| Crystal | Space group | Case | Method | Remark | Result |
|---|---|---|---|---|---|
| α-Ti | P6$_3$/mmc | (0001) surface plane, 18.3 Å thin film | DFT-PBE | - | density of states within about 0.2 eV of the Fermi level 1.370 states/eV per atom |
| hexagonal Ge$_5$C | P$\bar{6}$2m | arsenic-for-carbon substitution, 16.7% As doping | DFT-PBE | doubtful | density of states within about 0.4 eV of the Fermi level 0.137 states/eV per atom |